First-principles data

compound  system  functional  remark  log10 of the unblocked reaction probability per gas-surface encounter at 300 °C (no blocking by the layer)
the reaction CH3CH2OH* → CH3CHOH* + H* on Ru(0001) precovered with 2.9 CH2CHCH2 per nm²  1.02 nm² cell  harmonic transition-state theory on r²SCAN+rVV10//rev-vdW-DF2  the same calculation in rev-vdW-DF2 missed its lab check on clean surfaces' barriers; any barrier to entering the layer is left out  -4.0